When a pair of neutral P and Sr atoms in vacuum (lowest state found, referenced to the free atoms) is calculated with scalar-relativistic PBE0 (remark: not checked against measurements), the pair potential V(r) at r = 0.5 Å is 1144.4 eV, the pair potential V(r) at r = 0.6 Å is 645.4 eV, the pair potential V(r) at r = 0.7 Å is 397.2 eV, the pair potential V(r) at r = 0.8 Å is 261.9 eV, the pair potential V(r) at r = 0.9 Å is 177.4 eV and the pair potential V(r) at r = 1 Å is 119.3 eV.